First-principles data

| Crystal | Space group | Case | Method | Remark | Result |
|---|---|---|---|---|---|
| EuGe2-type strontium digermanide | - | r2SCAN lattice parameters and atomic positions | PBEsol + Boltzmann transport with a constant relaxation time | the same calculation in r2SCAN missed its lab check on Hall coefficients for a constant mean free path; the mean Hall coefficient's sign depends on the scattering that is assumed; so anisotropic that a polycrystal's value can lie far from the mean | ordinary weak-field Hall coefficient at 295 K (negative if electron-like) (field along a) 28.0 ×10⁻¹⁰ m³/C; ordinary weak-field Hall coefficient at 295 K (negative if electron-like) (field along c) 11.3 ×10⁻¹⁰ m³/C; ordinary weak-field Hall coefficient at 295 K (negative if electron-like) (averaged over directions) 22.4 ×10⁻¹⁰ m³/C |
| Pd2In3 | P-3m1 | r2SCAN structure | LAK + Boltzmann transport with a constant mean free path | the same calculation in r2SCAN missed its lab check | ordinary weak-field Hall coefficient at 295 K (negative if electron-like) (field along a) 2.21 ×10⁻¹⁰ m³/C; ordinary weak-field Hall coefficient at 295 K (negative if electron-like) (field along c) 2.96 ×10⁻¹⁰ m³/C; ordinary weak-field Hall coefficient at 295 K (negative if electron-like) (averaged over directions) 2.46 ×10⁻¹⁰ m³/C |
| C14 Be2Mo | - | r2SCAN lattice parameters and atomic positions | PBEsol + Boltzmann transport with a constant mean free path | the same calculation in r2SCAN missed its lab check; the mean Hall coefficient's sign depends on the scattering that is assumed | ordinary weak-field Hall coefficient at 295 K (negative if electron-like) (field along a) 0.567 ×10⁻¹⁰ m³/C; ordinary weak-field Hall coefficient at 295 K (negative if electron-like) (field along c) 3.85 ×10⁻¹⁰ m³/C; ordinary weak-field Hall coefficient at 295 K (negative if electron-like) (averaged over directions) 1.66 ×10⁻¹⁰ m³/C |
| testibiopalladite (PdSbTe) | - | r2SCAN lattice parameters and atomic positions | LAK + Boltzmann transport with a constant relaxation time | the same calculation in r2SCAN missed its lab check on Hall coefficients for a constant mean free path; the mean Hall coefficient's sign depends on the scattering that is assumed | ordinary weak-field Hall coefficient at 295 K (negative if electron-like) -2.46 ×10⁻¹⁰ m³/C |
| YNi2Ge2 | I4/mmm | r2SCAN structure | PBEsol + Boltzmann transport with a constant relaxation time | the same calculation in r2SCAN missed its lab check on Hall coefficients for a constant mean free path | ordinary weak-field Hall coefficient at 295 K (negative if electron-like) (field along a) 2.04 ×10⁻¹⁰ m³/C; ordinary weak-field Hall coefficient at 295 K (negative if electron-like) (field along c) -1.13 ×10⁻¹⁰ m³/C; ordinary weak-field Hall coefficient at 295 K (negative if electron-like) (averaged over directions) 0.979 ×10⁻¹⁰ m³/C |
| BaPt | P63/mmc | r2SCAN structure | r²SCAN with spin–orbit coupling + Boltzmann transport with a constant mean free path | the same calculation in r2SCAN missed its lab check; a component's sign depends on the scattering that is assumed | ordinary weak-field Hall coefficient at 295 K (negative if electron-like) (field along a) -8.51 ×10⁻¹⁰ m³/C; ordinary weak-field Hall coefficient at 295 K (negative if electron-like) (field along c) 16.1 ×10⁻¹⁰ m³/C; ordinary weak-field Hall coefficient at 295 K (negative if electron-like) (averaged over directions) -0.300 ×10⁻¹⁰ m³/C |
| NiW2B2 | Immm | relaxed using the r2SCAN functional, a the shortest axis and c the longest | PBEsol + Boltzmann transport with a constant relaxation time | the same calculation in r2SCAN missed its lab check on Hall coefficients for a constant mean free path | ordinary weak-field Hall coefficient at 295 K (negative if electron-like) (field along a) 9.61 ×10⁻¹⁰ m³/C; ordinary weak-field Hall coefficient at 295 K (negative if electron-like) (field along b) -4.93 ×10⁻¹⁰ m³/C; ordinary weak-field Hall coefficient at 295 K (negative if electron-like) (field along c) 5.12 ×10⁻¹⁰ m³/C; ordinary weak-field Hall coefficient at 295 K (negative if electron-like) (averaged over directions) 3.26 ×10⁻¹⁰ m³/C |
| Ni3Sn | Pmmn | r2SCAN structure, axes a < c < b | r²SCAN + Boltzmann transport with a constant relaxation time | this method missed its lab check on Hall coefficients for a constant mean free path; the mean Hall coefficient's sign depends on the scattering that is assumed | ordinary weak-field Hall coefficient at 295 K (negative if electron-like) (field along a) 0.132 ×10⁻¹⁰ m³/C; ordinary weak-field Hall coefficient at 295 K (negative if electron-like) (field along b) -0.206 ×10⁻¹⁰ m³/C; ordinary weak-field Hall coefficient at 295 K (negative if electron-like) (field along c) 0.497 ×10⁻¹⁰ m³/C; ordinary weak-field Hall coefficient at 295 K (negative if electron-like) (averaged over directions) 0.141 ×10⁻¹⁰ m³/C |